Calculated properties

crystal & space group & case & method & remark & result & experiment \\
\hline
monoclinic O$_{10}$Sc$_{2}$Se$_{3}$ & P2$_{1}$/c & - & HSE06 & - & computed band gap 5.68 eV & - \\
orthorhombic As$_{2}$SeY$_{3}$ & Immm & - & r²SCAN & - & product of λ and the phonons' mean square energy in r2SCAN 86 meV²; logarithmic mean energy of the phonons that couple 18.6 meV & - \\
rhombohedral Al$_{3}$B$_{4}$O$_{12}$Sm & R32 & - & r²SCAN+rVV10 & - & shear modulus 88 GPa; Young's modulus 231 GPa & - \\
monoclinic ScSe$_{8}$Ti$_{4}$ & C2 & - & a learned potential, at 300 K with vibrations, on a structure that the potential relaxed and DFT didn't & - & volume at 300 K with vibrations by a learned potential 21.41 Å³ per atom & - \\
orthorhombic Cs$_{2}$WO$_{4}$ (cesium tungstate) & Pnma & - & HSE06 & - & computed least direct gap 6.17 eV; computed band gap with spin-orbit coupling 6.17 eV; density 4.97 g/cm³; energy above competing phases -166 meV/atom & - \\
orthorhombic In$_{5}$KPt$_{2}$ & Immm & - & r²SCAN & - & bulk modulus 53 GPa & - \\
monoclinic KNiO$_{4}$Sb & C2 & - & Meep, on r²SCAN+U with the gap of HSE06 & - & wire grid's extinction ratio at 193 nm 13.4 dB; wire grid's transmittance at 193 nm 47 % & - \\
Sc2MoO6 & P321 & - & r²SCANh, of the electrons alone, at long wavelengths & - & birefringence 0.084; refractive index 2.235 & - \\
(103)-oriented tetragonal NbSbTi$_{2}$ surface & P4/mmm & - & PBEsol & - & surface energy 1.80 J/m² & - \\
cubic BaO$_{3}$Pd & Pm-3m & - & r²SCAN & the magnetic order is undecided & net moment 0.11 μB per atom & - \\
monoclinic As$_{3}$Cd$_{2}$PSi$_{2}$ & C2 & - & Boltzmann equation in the hybrid HSE06 & - & share of the lattice thermal conductivity that is tunnelling between modes at 300 K by the Boltzmann equation in HSE06 0.64 %; ratio of the best direction's lattice thermal conductivity to the worst's at 300 K by the Boltzmann equation in HSE06 1.18; lattice thermal conductivity in its worst direction at 300 K by the Boltzmann equation in HSE06 8.46 W/(m K); mean width of the phonons, as a share of their frequency, at 300 K by the Boltzmann equation in HSE06 0.92 %; mean lattice thermal conductivity in HSE06 at 300 K 9.19 W/(m K) & - \\
orthorhombic Ru$_{2}$W & Cmcm & - & r²SCAN+rVV10 & - & density 15.06 g/cm³; energy above competing phases 103 meV/atom; cohesive energy 7.20 eV/atom; states at Fermi level 0.92 per eV per atom & - \\
cubic LaPd$_{3}$S$_{4}$ & Pm-3n & - & r²SCAN & - & density 6.29 g/cm³; energy above competing phases -40 meV/atom; cohesive energy 4.63 eV/atom; states at Fermi level 0.44 per eV per atom & - \\
BaSc2(TeO3)4 & P-1 & - & r²SCANh & - & volume 16.9 Å³ per atom & - \\
Mg3HgTe4 & R3m & - & HSE06 & - & computed least direct gap 1.49 eV & - \\
Ca4Rh3 & I-43d & - & r²SCAN & - & net moment 0.00 μB per atom & - \\
orthorhombic SY$_{2}$Zn & Cmcm & - & anisotropic Eliashberg theory in r²SCAN & - & superconducting temperature by anisotropic Eliashberg theory in r2SCAN, with any correction for spin-orbit coupling 1.2 K & - \\
(211)-oriented zinc-blende GeSi surface & - & - & r²SCAN & may be polar & surface energy 1.41 J/m² & - \\
AlB2-type HfB2 & P6/mmm & - & the Boltzmann equation for a metal (r²SCAN, scaled by Ziman's formula, with PBEsol's spin-orbit correction) & - & phonon-limited resistivity at 77 K by Ziman's formula in r2SCAN, with any correction for spin-orbit coupling 0.46 μΩ cm & - \\
Zr2Cu & I4/mmm & (116) surface & r²SCAN & - & work function 3.36 eV & - \\
Cl$_{2}$NTi$_{2}$ MXene & - & - & r²SCAN & - & resistivity at 300 K 33.2 μΩ cm & - \\
(20-1)-oriented monoclinic CN$_{2}$Y$_{6}$ surface & C2/m & - & r²SCAN & - & surface energy 0.95 J/m² & - \\
orthorhombic B$_{4}$DyW & Pbam & - & r²SCAN & 4f levels left out & computed band gap 0.26 eV & - \\
(103)-oriented tetragonal BeMo$_{2}$ surface & I4/mcm & - & r²SCAN & - & work function 4.12 eV & - \\
orthorhombic Au$_{2}$SnSr$_{2}$ & Immm & - & r²SCAN & - & net moment 0.00 μB per atom & - \\
rock-salt barium oxide & Fm-3m & - & r²SCAN & - & density 5.97 g/cm³; energy above competing phases -514 meV/atom; cohesive energy 5.19 eV/atom & density = 6.09 g/cm³ (halite, calculated from molar volume), cohesive energy = 5.09 eV per atom \\
(111)-oriented tetragonal AgCuIn$_{10}$S$_{16}$ surface & P-4m2 & - & r²SCAN & - & surface energy 0.49 J/m² & - \\
monoclinic GeRb$_{2}$Se$_{3}$ & C2/m & - & ensemble Monte Carlo (on r²SCAN's valleys corrected by HSE06) & with the atoms held under strain & maximum drift velocity of electrons 0.47 10⁷ cm/s; field at which electrons reach 90% of their maximum velocity 440 kV/cm; electron mobility along the field by Monte Carlo 12 cm²/(V s); mean energy of electrons at 20 kV/cm 0.041 eV; mean velocity of electrons over their first 50 nm at 20 kV/cm 0.02 10⁷ cm/s; drift velocity of electrons at 20 kV/cm 0.0245 10⁷ cm/s & - \\
rhombohedral F$_{6}$NiTi & R-3 & - & r²SCAN & - & density 3.65 g/cm³; energy above competing phases -44 meV/atom; cohesive energy 4.96 eV/atom & - \\
Tm2Ir9B6 & P6/mmm & - & r²SCAN & 4f moments left out & net moment 0.00 μB per atom & - \\
trigonal Ba$_{3}$ZnTa$_{2}$O$_{9}$ (barium zinc tantalate) & P-3m1 & temperature: 300 & Boltzmann equation in the hybrid HSE06 & - & mean lattice thermal conductivity at 300 K by the Boltzmann equation in HSE06 4.27 W/(m K); lattice thermal conductivity in its worst direction at 300 K by the Boltzmann equation in HSE06 3.71 W/(m K); ratio of the best direction's lattice thermal conductivity to the worst's at 300 K by the Boltzmann equation in HSE06 1.23; mean width of the phonons, as a share of their frequency, at 300 K by the Boltzmann equation in HSE06 2.05 %; share of the lattice thermal conductivity that is tunnelling between modes at 300 K by the Boltzmann equation in HSE06 11.25 % & thermal conductivity = 3.9 W/(m K) (complex perovskite, ceramic) \\
rhombohedral CoFe$_{4}$O$_{8}$Zn & R3m & - & r²SCAN+U & - & density 5.28 g/cm³; energy above competing phases 10 meV/atom & - \\